First-principles data

KCa4(BO3)3 in Ama2 was studied in r2SCAN, where its largest thickness-shear coupling k² equals 0.9 %, its maximum clamped-film piezoelectric constant e31,f equals 0.35 C/m² and its highest figure of merit for piezoelectric energy harvesting equals 0.68 GPa.